With HSE06, we obtain for an O vacancy with added H near the interface of orthorhombic HfO2(100) on amorphous SiO2 (0.3 Å into the orthorhombic HfO2 from interface 1) (remark: one site in one model; the passivant doesn't stay bonded at the defect; its depth differs with its charge) a total spin magnetic moment (q = +2) of 1 Bohr magnetons, a d(H–O), shortest bond of the H atom, q = +2 of 0.973 angstrom, an IAO partial charge on H (charge state +2) of 0.41 e and a peak single-atom spin from Hirshfeld population analysis, on Hf, in the +2 charge state of 0.35 Bohr magnetons.

Calculations on interstitial O near the interface of SiO2 on 4H-SiC(11-20) (0.8 Å into the amorphous SiO2 from interface 1, bonded to 2 Si at charge +1, bonded to 2 Si at charge -2) with HSE06 (remark: one site in one model; its rebonding leaves an atom further out short of a bond; the defect moves or rebonds away from this site; its depth differs with its charge) yield a total spin magnetic moment (q = -2) of 0.00 Bohr magnetons, a d(O–Si), shortest bond of the O atom, q = -2 of 1.580 angstrom and an IAO partial charge on O (charge state -2) of -0.93 e.